Simulation summary

Zn2Cd3Se2Te3 (R3m, No. 160) by PET-OMat-S (machine-learned potential) (remark: without LO-TO splitting) => top zone-centre optical mode 205 cm⁻¹
GaPt2TiLa (I-4m2, No. 119) by HISS (remark: without LO-TO splitting) => top zone-centre optical mode 245 cm⁻¹